Within MACE-MPA-0 (machine-learned potential), tetragonal Cs₂LiInBr₆ [P4/mmm] is found to have a single-crystal elastic constant C44 of 4.17 GPa.
Within SevenNet-0 (machine-learned potential), L10 PdPt is found to have a single-crystal elastic constant C44 of 69.96 GPa, a Poisson's ratio (Hill) of 0.384, an aggregate compressional wave velocity VP of 3.913 km s⁻¹, a transverse sound velocity vt of the polycrystalline aggregate of 1.697 km s⁻¹ and an elastic Debye temperature θD of 228.6 K.
Within GFN1-xTB (tight binding), tetragonal Al₂PAs [P4̄m2] is found to have a single-crystal elastic constant C44 of 43.21 GPa, a Poisson's ratio (Hill) of 0.294, an empirical-model Hv of 4.962 GPa, an aggregate compressional wave velocity VP of 6.038 km s⁻¹, a transverse sound velocity vt of the polycrystalline aggregate of 3.263 km s⁻¹ and an elastic Debye temperature θD of 389.9 K.
tetragonal Zr₂CN [P4/mmm] was studied in MACE-MPA-0 (machine-learned potential), where its single-crystal elastic constant C44 equals 162.8 GPa, its Poisson's ratio (Hill) equals 0.216, its aggregate compressional wave velocity VP equals 8.488 km s⁻¹, its transverse sound velocity vt of the polycrystalline aggregate equals 5.111 km s⁻¹ and its elastic Debye temperature θD equals 723.6 K.